* orthorhombic La4N2Se3(100) surface (Pnnm), t_film = 7.2 Å: PBEsol valence band maximum below the vacuum level 5.0 eV
* As2Se3 (C2/m), sheet, 2 layers: HSE06@PBE valence band maximum below the vacuum level 5.4 eV
* InBP2 (R3m), (11-20) surface, 3.6 Å film: optB88-vdW valence band maximum below the vacuum level 5.5 eV
* wurtzite-derived magnesium germanium nitride(100) surface, t_film = 8.2 Å: LDA valence band maximum below the vacuum level 5.1 eV
* monoclinic AlSc5N6(100) surface (C2/m), t_film = 14.2 Å: PW91 valence band maximum below the vacuum level 3.2 eV
* SrCaF4 (R-3m), (11-20) surface, 4.0 Å film: HSE06@PBE valence band maximum below the vacuum level 8.9 eV
* orthorhombic SnBa2(010) surface (Pnma), t_film = 11.4 Å: PBE valence band maximum below the vacuum level 2.4 eV
* HfTiO4 (P21), (001) surface, 5.1 Å film: PBEsol valence band maximum below the vacuum level 4.8 eV